First-principles data

## CsLi2AsO4 (No. 121)
MACE-MPA-0+D3(BJ) (machine-learned potential) results
remark: without LO-TO splitting
highest zone-center phonon frequency: 769 cm⁻¹

## TaRuCoCu (Pmmm)
r2SCAN meta-GGA results
calculated band gap: 0.00 eV